First-principles data

compound & symmetry & functional & conduction-band effective mass [m_0] \\
\hline
KHgIBr$_{2}$ & P2$_{1}$/m, No. 11 & r²SCAN+rVV10 & 0.49 \\
KAuSe & Cmcm, No. 63 & r²SCAN+rVV10 & 0.45 \\
Sm$_{2}$Te$_{2}$S & Cmcm, No. 63 & r²SCAN+rVV10 & 0.46 \\
C$_{9}$H$_{12}$INO$_{3}$ & P2$_{1}$, No. 4 & r²SCAN+rVV10 & 6.70 \\
Ag6TaVS8 & P-4m2 & r²SCAN+rVV10 & 4.90 \\
Ni$_{3}$P$_{2}$Se$_{8}$ & P$\bar{3}$m1, No. 164 & r²SCAN+rVV10 & 0.36 \\
BaAu$_{2}$SnS$_{4}$ & I222, No. 23 & r²SCAN+rVV10 & 0.40 \\
ZnSiF$_{6}$ & R$\bar{3}$, No. 148 & r2SCAN & 0.58 \\